Computed values

DFT (PBE) gives Ta2TiIrO8 (Imm2) a formation enthalpy of -2.37 eV per atom.
DFT (PBE) predicts that La2MgPb (P63/mmc) (remark: doubtful: it includes the strain energy of another functional's geometry) has a formation enthalpy of -0.19 eV per atom.
DFT (PBEsol) predicts that InBP₂ (R3m) has a formation enthalpy of 0.15 eV per atom.
RPBE gives Ba2AlTaO6 (P4/mmm) (remark: doubtful: it includes the strain energy of another functional's geometry) a formation enthalpy of -2.70 eV per atom.
MACE-MPA-0 (machine-learned potential) predicts that L12 Ni₃Au has a formation enthalpy of 0.10 eV per atom.
DFT (PBE) gives HfTaNbN3 (Cm) a formation enthalpy of -1.30 eV per atom.
rev-vdW-DF2 gives ZnGe2ZrO5 (P3m1) a formation enthalpy of -1.85 eV per atom.
DFT (PBEsol) gives Si₂CO₆ (C222) a formation enthalpy of -2.18 eV per atom.